When tetragonal Al1 Cu1 Te4 Zn2 (I-42m) is calculated with Boltzmann equation in r2SCAN, the share of the lattice thermal conductivity that is tunnelling between modes at 300 K by the Boltzmann equation in r2SCAN is 0.90 %, the ratio of the best direction's lattice thermal conductivity to the worst's at 300 K by the Boltzmann equation in r2SCAN is 1.01, the lattice thermal conductivity in r2SCAN at 300 K in the worst direction is 11.22 W/(m K), the mean width of the phonons, as a share of their frequency, at 300 K by the Boltzmann equation in r2SCAN is 1.04 % and the mean lattice thermal conductivity at 300 K by the Boltzmann equation in r2SCAN is 11.26 W/(m K). We ran Boltzmann equation in r2SCAN on cubic O8 Si1 Zr3 (P-43m) and found that its share of the lattice thermal conductivity that is tunnelling between modes at 300 K by the Boltzmann equation in r2SCAN is 6.41 %, its ratio of the best direction's lattice thermal conductivity to the worst's at 300 K by the Boltzmann equation in r2SCAN is 1.00, its lattice thermal conductivity in its worst direction at 300 K by the Boltzmann equation in r2SCAN is 7.40 W/(m K), its mean width of the phonons, as a share of their frequency, at 300 K by the Boltzmann equation in r2SCAN is 1.68 %, its mean lattice thermal conductivity at 300 K by the Boltzmann equation in r2SCAN is 7.40 W/(m K) and its mean lattice thermal conductivity in r2SCAN at 300 K in grains of 20 nm is 3.66 W/(m K). We ran Boltzmann equation in r2SCAN on MgB4 (Pnma) and found that its share of the lattice thermal conductivity that is tunnelling between modes at 300 K by the Boltzmann equation in r2SCAN is 4.35 %, its ratio of the best direction's lattice thermal conductivity to the worst's at 300 K by the Boltzmann equation in r2SCAN is 1.68, its lattice thermal conductivity in its worst direction at 300 K by the Boltzmann equation in r2SCAN is 10.03 W/(m K), its mean width of the phonons, as a share of their frequency, at 300 K by the Boltzmann equation in r2SCAN is 1.12 % and its mean lattice thermal conductivity in r2SCAN at 300 K is 13.0 W/(m K). We ran Boltzmann equation in r2SCAN on monoclinic Ca2 N8 Si5 (Cc) and found that its share of the lattice thermal conductivity that is tunnelling between modes at 300 K by the Boltzmann equation in r2SCAN is 11.07 %, its ratio of the best direction's lattice thermal conductivity to the worst's at 300 K by the Boltzmann equation in r2SCAN is 1.69, its lattice thermal conductivity in its worst direction at 300 K by the Boltzmann equation in r2SCAN is 4.45 W/(m K), its mean width of the phonons, as a share of their frequency, in r2SCAN at 300 K is 1.3 % and its mean lattice thermal conductivity at 300 K by the Boltzmann equation in r2SCAN is 6.25 W/(m K). We ran Boltzmann equation in r2SCAN+rVV10 on rhombohedral Ga1 Sb1 Te1 Zn1 (R3m) and found that its share of the lattice thermal conductivity that is tunnelling between modes at 300 K by the Boltzmann equation in r2SCAN is 0.32 %, its ratio of the best direction's lattice thermal conductivity to the worst's at 300 K by the Boltzmann equation in r2SCAN is 1.03, its lattice thermal conductivity in its worst direction at 300 K by the Boltzmann equation in r2SCAN is 16.29 W/(m K), its mean width of the phonons, as a share of their frequency, at 300 K by the Boltzmann equation in r2SCAN is 0.67 % and its mean lattice thermal conductivity in r2SCAN with dispersion forces at 300 K is 16.61 W/(m K). We ran Boltzmann equation in r2SCAN on rhombohedral hexalithium uranate (Li6UO6) (R-3m) and found that its share of the lattice thermal conductivity that is tunnelling between modes at 300 K by the Boltzmann equation in r2SCAN is 4.96 %, its ratio of the best direction's lattice thermal conductivity to the worst's at 300 K by the Boltzmann equation in r2SCAN is 1.00, its lattice thermal conductivity in its worst direction at 300 K by the Boltzmann equation in r2SCAN is 10.86 W/(m K), its mean width of the phonons, as a share of their frequency, at 300 K by the Boltzmann equation in r2SCAN is 2.46 % and its mean lattice thermal conductivity in r2SCAN at 300 K is 10.87 W/(m K). We ran Boltzmann equation in r2SCAN on tetragonal Ir1 O6 Sc2 (P42/mnm) and found that its share of the lattice thermal conductivity that is tunnelling between modes at 300 K by the Boltzmann equation in r2SCAN is 3.00 % and its mean width of the phonons, as a share of their frequency, at 300 K by the Boltzmann equation in r2SCAN is 1.60 %. We ran Boltzmann equation in r2SCAN+rVV10 on orthorhombic Cd1 Mg2 S2 Te1 (Cmc21) and found that its share of the lattice thermal conductivity that is tunnelling between modes at 300 K by the Boltzmann equation in r2SCAN is 2.15 %, its ratio of the best direction's lattice thermal conductivity to the worst's at 300 K by the Boltzmann equation in r2SCAN is 1.28, its lattice thermal conductivity in its worst direction at 300 K by the Boltzmann equation in r2SCAN is 5.18 W/(m K), its mean width of the phonons, as a share of their frequency, at 300 K by the Boltzmann equation in r2SCAN is 1.34 % and its mean lattice thermal conductivity in r2SCAN with dispersion forces at 300 K is 5.71 W/(m K). When Ge2SiAs3 (C2/m) is calculated with Boltzmann equation in r2SCAN+D4, the share of the lattice thermal conductivity that is tunnelling between modes at 300 K by the Boltzmann equation in r2SCAN is 0.00 %, the mean lattice thermal conductivity at 300 K by the Boltzmann equation in r2SCAN is 18.03 W/(m K), the mean width of the phonons, as a share of their frequency, in r2SCAN with dispersion forces at 300 K is 0.4 %, the lattice thermal conductivity in its worst direction at 300 K by the Boltzmann equation in r2SCAN is 2.04 W/(m K) and the ratio of the lattice thermal conductivity in r2SCAN with dispersion forces at 300 K in the best direction to that in the worst is 18.5. We ran Boltzmann equation in r2SCAN+rVV10 on hexagonal aluminium monoselenide (AlSe) (P63/mmc) and found that its share of the lattice thermal conductivity that is tunnelling between modes at 300 K by the Boltzmann equation in r2SCAN is 0.14 %, its ratio of the best direction's lattice thermal conductivity to the worst's at 300 K by the Boltzmann equation in r2SCAN is 17.15, its lattice thermal conductivity in its worst direction at 300 K by the Boltzmann equation in r2SCAN is 2.00 W/(m K), its mean width of the phonons, as a share of their frequency, at 300 K by the Boltzmann equation in r2SCAN is 0.62 % and its mean lattice thermal conductivity at 300 K by the Boltzmann equation in r2SCAN is 23.54 W/(m K). When rhombohedral ditin trioxide (Sn2O3) (R-3) is calculated with Boltzmann equation in r2SCAN+rVV10, the share of the lattice thermal conductivity that is tunnelling between modes at 300 K by the Boltzmann equation in r2SCAN is 1.02 %, the mean width of the phonons, as a share of their frequency, at 300 K by the Boltzmann equation in r2SCAN is 1.07 % and the mean lattice thermal conductivity in r2SCAN (with dispersion forces for layers and chains) at 300 K is 19.6 W/(m K). When trigonal Cd1 Mg1 S1 Te1 (P3m1) is calculated with Boltzmann equation in r2SCAN+rVV10, the share of the lattice thermal conductivity that is tunnelling between modes at 300 K by the Boltzmann equation in r2SCAN is 1.04 %, the ratio of the best direction's lattice thermal conductivity to the worst's at 300 K by the Boltzmann equation in r2SCAN is 1.60, the lattice thermal conductivity in its worst direction at 300 K by the Boltzmann equation in r2SCAN is 4.95 W/(m K), the mean width of the phonons, as a share of their frequency, at 300 K by the Boltzmann equation in r2SCAN is 1.42 % and the mean lattice thermal conductivity in r2SCAN with dispersion forces at 300 K is 6.94 W/(m K).